When the initial uptake of MoOCl4 with no inhibitor on bare copper(100) versus amorphous SiO<sub>2</sub>, OH coverage 4.1 nm⁻² (precursor partial pressure 10 Pa) is calculated with transition-state theory on optB88-vdW//r²SCAN+rVV10 (no better than guessing on published processes) (remark: r2SCAN+rVV10 missed its lab check on sticking probabilities; first steps on ideal surfaces, not a film's selectivity; one patch of a glass that a learned potential made; the slab has a lower form; this approach missed its lab check on selectivity; uptake on Cu(100) may be too high), the log10 of the uptake rate ratio of Cu(100) to SiO<sub>2</sub> at 250 °C is 1.1, the log10 of the uptake rate ratio of Cu(100) to SiO<sub>2</sub> at 400 °C is 1.9 and the log10 of the uptake rate ratio of Cu(100) to SiO<sub>2</sub> at 550 °C is 2.2.